With rev-vdW-DF2, we obtain for an ordered monolayer of the sulfonic acid C12H26O3S (R-SO3H → RSO3* + H*, R = dodecyl, H* on a surface anion) on bare α-Al2O3(0001) (remark: this kind of calculation missed its lab check) a molecular areal density of lowest energy per molecule (candidates 2.56, 3.41 and 5.11) of 3.41 molecules/nm².
Calculations on Al(N(CH₃)₂)Cl₂* → Al(N(CH₃)₂)Cl* + Cl* on the Al/Ni-terminated NiAl(110) surface with rev-vdW-DF2 (remark: this method puts whole depositions too far uphill) yield an energy of reaction with all species adsorbed separately of 0.31 eV.
Calculations on the reaction Mo(NtBu)2(NMe2)2 → Mo(NtBu)2(NMe2)* + NMe2* (Mo(NtBu)2(NMe2)2 = bis(tert-butylimido)bis(dimethylamido)molybdenum) at a full inhibitor layer of pyridine (bound by pyridine → C5H4N* + ½ H2; 4.7 per nm²), less one molecule per cell, on clean tungsten (110) surface (lateral cell area: 1.48 nm²) with optB88-vdW//r²SCAN+rVV10 (remark: not checked against measurements; from a constrained structure, not a true saddle) yield an apparent activation energy relative to the separated reactants of 1.90 eV, a reaction barrier from the adsorbed state of 3.14 eV and a ΔE‡ shift of the TS level by the inhibitor (inhibited − uninhibited, best site on each) of 6.69 eV.
With r²SCAN+rVV10, we obtain for Ti-doped layered hexagonal Al₀.₇₅Sc₀.₂₅N with charge-compensating cation vacancies (Ti on 12.5%, vacancies on 4.17% of cation sites), layers held flat (stress-free, Al₂₈Sc₁₂Ti₆N₄₈ SQS supercell, one configuration) an ECN of N of 4.3 and a mean interatomic distance from N to its bonded neighbors of 1.995 angstrom.
With PBE0-D3(BJ), we obtain for the gas-phase reaction PCl2(NEtMe) → PCl2 + NEtMe (remark: not checked against measurements) a BDE at 298 K of 288.3 kJ mol⁻¹ and a reaction entropy change at 298 K, 1 bar of 191 J/(mol K).
Calculations on the CHCHCHC(CH)CHC* + O* → CCHCHC(CH)CHC* + OH* step on the (0001) surface of Ru with RPBE//rev-vdW-DF2 (remark: not checked against measurements) yield an energy of reaction with all species adsorbed separately of 0.34 eV.
With BEEF-vdW on rev-vdW-DF2 geometries, we obtain for an ordered monolayer of the carboxylic acid C12H25NO2 (R-COOH → RCOO* + ½ H2, R = 11-aminoundecyl) on bare Cu(111) (3.64 molecules per nm², 1 per cell) (remark: this kind of calculation missed its lab check; such changes were mostly too negative) an overlayer-induced change in work function ΔW of -1.37 eV.
With rev-vdW-DF2, we obtain for the band of the O-H stretch of hydrogen-bonded OH bonded to Hf and Si (one mode per cell) at the reacting site after the step O-H* + HfBr4 → O-HfBr3* + HBr on α-cristobalite SiO₂(101) slab bearing 4.9 single silanols (≡Si-OH) per square nanometer of surface (lateral cell size 1.6 nm²) (remark: such values missed their lab check in r2SCAN+rVV10; the product may have lower forms) a wave number (harmonic) of 3368 cm-1.
Calculations on gaseous AlEtCl (name: chloro(ethyl)aluminium) with ωB97M-V//ωB97X-D3(BJ) yield an Al(3s) character of the attached electron's orbital at the anion's equilibrium geometry of 37 %, an Al(3p) character of the attached electron's orbital at the anion's equilibrium geometry of 29 %, a C(2p) character of the attached electron's orbital at the anion's equilibrium geometry of 14 %, a Cl(3p) character of the attached electron's orbital at the anion's equilibrium geometry of 6 %, a weight of the relaxed anion's excess-electron orbital outside the span of the occupied free-atom shells of 7 % and an RMS radius of the excess-electron orbital in the relaxed anion of 2.1 angstrom.
With DD-r²SCAN, we obtain for O on N's site next to Si on N's site in beta-Si3N4 (P63/m) (in its lowest form at each charge) (remark: the supercell may bias an open shell's anisotropy; not checked against measurements) a lowest eigenvalue of the elastic dipole tensor in charge state -1, with the Fermi level at the VBM (positive for lattice expansion) of 11.7 eV, a P2 (principal elastic dipole components ordered P1 ≤ P2 ≤ P3, positive = expansive), q = -1, EF = E_VBM of 25.2 eV and a P1 in the -1 charge state for EF = Ev (elastic dipole principal values ordered P1 ≥ P2 ≥ P3, positive for dilatation of the crystal) of 48.9 eV.
With DFT (r2SCAN), we obtain for an O atom (bonded to 2 In, 1 Ga and 1 Zn; 2.89 Å from the defect) at interstitial H (charge -1; as H on metal; nearest metals Zn at 1.7 Å, In at 1.9 Å, Zn at 2.6 Å, Ga at 2.8 Å and Ga at 3.0 Å) in amorphous InGaZnO4 (cooled at 270 K/ps) (remark: not checked against measurements; a learned potential made the glass; usually not the lowest form at this charge; without the cell's charged background, about 0.2 eV higher per unit of positive charge; with the core hole its sign may differ) a ΔEB(O 1s, initial state) with respect to the pristine-film O average of 0.38 eV and an initial-state O 1s core-level shift (CLS) from the same atom's binding energy in the pristine structure of -0.25 eV.
With CCSD(T)//ωB97X-D3(BJ), we obtain for the dissociation of SnCl₂(OH) into SnCl(OH) and Cl in the gas phase (remark: not checked against measurements) a dissociation energy at 0 K of 1.70 eV.
Calculations on pseudomorphic Zn on Mo(100) (1 monolayer) with r²SCAN+rVV10 (remark: the slab's magnetism may be an artefact) yield a work function (WF) of 4.26 eV, a shortest interfacial bond length to substrate Mo of 2.66 angstrom, a Bader partial charge per atom in the first layer of -0.13 e and a magnitude of the Hirshfeld spin population N↑ − N↓ per atom in the top layer of 0.00 Bohr magnetons.
With scalar-relativistic r²SCAN, we obtain for an isolated pair of neutral Ge and Pb atoms (lowest electronic state found, the interaction energy over the bare nuclei's repulsion) (remark: not checked against measurements; lacks spin-orbit coupling, which matters here) a screening function χ at an internuclear separation of 1.8 Å of 0.000201, a screening function χ at an internuclear separation of 2 Å of 1.58e-05, a screening function χ at an internuclear separation of 2.2 Å of -9.61e-05 and a screening function χ at an internuclear separation of 2.4 Å of -0.000147.
Calculations on adsorption system of AlCl₃ on hydroxylated HfO₂(001) (monoclinic phase), 7.6 bridging OH nm^-2 (intact molecule, surface coverage 0.95 nm^-2) with ωB97M-V//r²SCAN+rVV10 (remark: not checked against measurements; at best metastable, as a reacted form is lower in r2SCAN+rVV10) yield a ΔE_ads relative to ½ Al₂Cl₆(g) of -2.19 eV.
With rev-vdW-DF2, we obtain for O atom transfer from adsorbed OSiO to the Si-terminated (112) surface of tetragonal WSi₂, leaving SiO* (remark: the surface itself rearranges) a r(O···Si) of the scissile bond in the transition structure of 2.85 angstrom, an absolute value of the transition-state imaginary frequency, frozen slab of 28 cm-1, a net adsorbate charge at the transition state from Bader analysis of -2.30 e and a ΔE_ZPE‡ for the forward reaction of -0.04 eV.